First-principles data

Within TPSS, PdW3Ge2Si3 (space group Fmm2) (remark: doubtful: it includes the strain energy of another functional's geometry) is found to have a mixing energy relative to WGeSi and WPdSi in the I4mm structure of 104.2 meV/atom.